First-principles data

Q: What does PBEsol give for the band of the bend of OH bonded to Si (mixed with the Si-O stretch of OH bonded to Si; one mode per cell) at the reacting site before the step O-HfCl3* + MeOH → O-HfCl2(OMe)* + HCl (earlier: HfCl4 binds at O-H and loses Cl as HCl) on (101)-oriented alpha-cristobalite SiO$_2$ with 4.9 Q3 Si-OH surface sites per nm² (lateral cell size 1.6 nm²) (remark: not checked against measurements)?
A: The I$_{IR}$ per cell (E ⊥ surface) is 50 km/mol.